Calculated properties

Formula & Symmetry & Case & Theory & Remark & Result \\
\hline
In-Ga-O in the amorphous phase (In:Ga at. ratio 2:1) & - & O atom (bonded to 2 In and 2 Ga; 3.59 Å from the defect) at an O vacancy (charge +2; the missing O was bonded to 2 In and 2 Ga; nearest metals In at 2.1 Å, Ga at 2.2 Å, In at 2.2 Å, Ga at 2.5 Å and Ga at 3.7 Å) & LAK on r2SCAN geometries & such values missed their lab check; a learned potential made the glass & quadrupole coupling C_Q of ¹⁷O 3.96 MHz \\
Mn solute at the Σ9 (221)[1$\bar{1}$0] STGB in fcc Rh & - & substitutional at Rh site, 1.15 solute atoms/nm² & r²SCAN & - & shortest Mn-Rh distance 2.67 Å; Bader charge of the Mn solute 0.92 e; expansion normal to the boundary, relative to the clean one 0.00 Å; magnetic moment of the Mn solute 3.69 μB \\
B$_2$Ta & P6/mmm & interstitial Ga diffusion & r²SCAN & - & magnetic moment of Ga (at the transition state) 0 μB; relaxation volume (at the transition state) 25.5 Å³; shortest Ga-B distance (at the transition state) 2.03 Å; shortest Ga-Ta distance (at the transition state) 2.50 Å \\
dissociation of Ta(CH$_3$)$_3$Cl$_2$* into Ta(CH$_3$)$_2$Cl$_2$* and CH$_3$* on the Al-terminated Al$_3$Ta(110) slab precovered by CH$_3$CH(CH$_2$)CH$_3$ at 3.6 per nm² & - & supercell area of 1.4 nm² & RPBE//rev-vdW-DF2 & DFT didn't follow the whole path; the reactant is unbound in this method, so this means little & activation barrier from the adsorbed reactant 1.81 eV \\
low-cristobalite SiO$_2$(101) (single-silanol coverage: 4.9 nm⁻²) & - & band of the Si-O stretch of OH bonded to Si (mixed with the bend of OH bonded to Si; the lower in wavenumber of 2 such; one mode per cell) at the reacting site after the step O-HfCl3* + H2O → O-HfCl2(OH)* + HCl (earlier: HfCl4 binds at O-H and loses Cl as HCl), 1.6 nm² surface cell & GGA-PBEsol & not checked against measurements; the product may have lower forms; rough, from few k-points & infrared intensity (per cell, summed over both in-plane directions) 74 km/mol \\
amorphous In-Ga-Zn oxide (In:Ga:Zn = 1:4:1) & - & O atom (bonded to 3 Ga; 3.48 Å from the defect) at interstitial H (charge -1; as a hydroxyl; nearest metals Ga at 2.4 Å, Ga at 2.5 Å, In at 2.5 Å, Ga at 3.3 Å and Ga at 3.5 Å) & r²SCAN & not checked against measurements; a learned potential made the glass; the structure isn't a minimum in HSE06; metals trap two of the electrons, and in HSE06 such forms are almost never as stable as charge +1; includes a lasting rearrangement of the glass; without the cell's charged background, about 0.2 eV higher per unit of positive charge; with the core hole its sign may differ & initial-state O 1s binding-energy shift (relative to its element's mean in the defect-free film) 0.35 eV; initial-state O 1s binding-energy shift (relative to the same atom without the defect) 0.29 eV \\
chlorinated α-Al2O3(0001), with 5.1 terminal Cl and 5.1 bridging OH per nm² & - & reaction O-H* + WF6 → O-WF5* + HF (first ligand exchange), 1.37 nm² cell & HSE06-D3(BJ)//r2SCAN+rVV10 & not checked against measurements & reaction energy (from the separated reactants to the separated products, at the best site found) 1.41 eV \\
Al$_3$Ru$_2$ & I4/mmm & vacancy-assisted Hf migration, starting from Hf_Ru + V_Ru, lowest-energy pair with Hf moved to the Al site & RPBE on r2SCAN geometries & not checked against measurements; an upper bound; activation energies built on it missed their lab check & migration barrier (within the (001) plane) 2.88 eV; upper bound on the migration barrier (in all three dimensions) 6.30 eV; top of the highest hop in which the guest moves (above the lowest guest-vacancy pair) 1.61 eV \\